Calculated properties

## CaRhH2 in P4/mmm
DFT-r2SCAN results
modulus of rigidity (G): 43 GPa
elastic modulus (E): 112 GPa

## NaGeSbO5 in C2/c
DFT-HSE06 results
computed bandgap energy: 4.10 eV

## Ca2AgInTe4 in I-42m, (102) surface
the study of adsorption in HSE06+D4 (starting from r2SCAN+rVV10's structures) results
ΔE_S* (HSE06+D4): -0.56 eV

## VZr15O32 in P1
DFT-r2SCAN results
atomic volume: 11.2 Å^3/atom

## SrWO4 in P21/c
DFT-r2SCAN results
ε_elec from r2SCAN: 3.50

## Al2SeO6 in Pnnm, element: O
r2SCAN-L results
volume coefficient of the mean ¹⁷O shielding constant σ: -5.72 ppm per %
maximum ¹⁷O magnetic shielding span (σ_33 − σ_11): 370 ppm

## CaCrO4·H2O in Pbca
DFT-HSE06 results
computed bandgap energy: 4.34 eV

## TiFe3Na3O8 in P2/m
r2SCAN+U results
enthalpy of formation: -2.09 eV/atom

## Pr3GaO6 in Cmc21
DFT-HSE06 results
remark: without spin-orbit coupling
HSE06 Fermi surface complexity factor for electrons: 1
HSE06 electron effective mass along the lightest direction: 0.46 m₀
HSE06 conduction-band effective mass in the heavy-mass direction: 0.51 m₀
HSE06 minimum direct CB1–CB2 splitting near the CBM: 0.75 eV
assured electron complexity factor (HSE06): 1
assured electron density-of-states effective mass (HSE06): 0.47 m₀

## AlZnON in P3m1
DFT-HSE06 results
computed bandgap energy: 3.80 eV

## GaMnRbF6 in P312
DFT-HSE06 results
computed minimum direct band gap: 5.03 eV
computed band-gap energy (incl. SOC): 5.02 eV

## ordered Nb3In0.25Al0.75 in Pmmm
DFT-r2SCAN results
γ (most stable face and termination): 1.37 J m⁻²
Φ (lowest-energy face, lowest-energy termination): 4.39 eV